harmonic transition-state theory on r2SCAN+rVV10//rev-vdW-DF2 gives the reaction SiH3CH3* → CH3* + SiH3* on Ni/Si-terminated NiSi(111) precovered with 1.3 iPr-amd per nm² (1.54 nm² cell, iPr-amd: N,N'-diisopropylacetamidinate) (remark: the same calculation in rev-vdW-DF2 missed its lab check on clean surfaces' barriers; only an estimate, as no saddle converged) a log10 of the reverse rate constant in s⁻¹ at 300 °C, per site at unit coverages of -7.4 and a log10 γ (reaction probability per gas-phase collision with the surface, no blocking by the layer, 300 °C) of -10.2.
harmonic transition-state theory on optB88-vdW//rev-vdW-DF2 predicts that the reaction Si3H8* → SiH3SiH2SiH2* + H* on Si-terminated IrSi(011) (axes b < a < c) precovered with 2.5 CH2CHCH2 per nm² (1.57 nm² cell) (remark: the same calculation in rev-vdW-DF2 missed its lab check on clean surfaces' barriers; the layer rearranges into a higher form than its reference, and a lower one may exist; an adsorbate has partly split; an adsorbed state may be short-lived; the saddle has no imaginary mode on a rigid slab; the saddle is mainly another motion than the bond's breaking) has a log10 of the reverse rate constant in s⁻¹ at 300 °C, per site at unit coverages of 1.1.
harmonic transition-state theory on r2SCAN+rVV10//rev-vdW-DF2 predicts that the reaction Ti(C6H6)2* → Ti(cyclo[CCHCHCHCHCH])(C6H6)* + H* on Si-terminated TiSi(210) (axes b < c < a) (remark: the same calculation in rev-vdW-DF2 missed its lab check on barriers; an adsorbate's ring lies on the surface, and has nearly left its metal) has a log10 of the reverse rate constant in s⁻¹ at 300 °C, per site at unit coverages of 5.1.
harmonic transition-state theory on rev-vdW-DF2 gives the reaction Al(Me-amd)Cl2* → AlCl2* + Me-amd* on Al/Cu-terminated θ-CuAl2(101) (Me-amd: N,N'-dimethylacetamidinate) (remark: this method missed its lab check on barriers; a lower minimum than the products' lies just after the saddle) a log10 of the reverse rate constant in s⁻¹ at 300 °C, per site at unit coverages of 13.1.
harmonic transition-state theory on r2SCAN+rVV10//rev-vdW-DF2 predicts that the reaction Mo(NH3)(CO)4* → Mo(CO)4* + NH3* on Mo/N-terminated β-Mo2N(001) (remark: the same calculation in rev-vdW-DF2 missed its lab check on barriers; a bond is so stretched that an adsorbate may be little more than its pieces; a ligand is bound by another atom than usual; the program warned about an electronic state; only an estimate, as no saddle converged) has a log10 of the reverse rate constant in s⁻¹ at 300 °C, per site at unit coverages of 8.8.
harmonic transition-state theory on optB88-vdW//rev-vdW-DF2 predicts that the reaction Pt(CH3)3(Cp)* + H* → Pt(CH3)2(Cp)* + CH4* on Pt(111) (remark: the same calculation in rev-vdW-DF2 missed its lab check on barriers; an adsorbate's ring lies on the surface, and has nearly left its metal) has a log10 of the reverse rate constant in s⁻¹ at 300 °C, per site at unit coverages of -17.6.
harmonic transition-state theory on optB88-vdW//rev-vdW-DF2 gives N2O(ads) → NO(ads) + N(ads) on Me-amd-precovered (3.1 nm⁻²) Ru(0001) (1.59 nm² cell, Me-amd: N,N'-dimethylacetamidinate) (remark: the same calculation in rev-vdW-DF2 missed its lab check on clean surfaces' barriers; the layer rearranges into a higher form than its reference, and a lower one may exist) a log10 of the reverse rate constant in s⁻¹ at 300 °C, per site at unit coverages of -7.7.
harmonic transition-state theory on rev-vdW-DF2 gives SiH3SiH* → SiH3* + SiH* on the Si-terminated ZrSi2(021) surface (c < a < b) (remark: this method missed its lab check on barriers; the barrier may be far too high, as the path may not begin at the reactant's lowest pose; the path may not begin at the reactant's pose) a log10 of the reverse rate constant in s⁻¹ at 300 °C, per site at unit coverages of 2.1.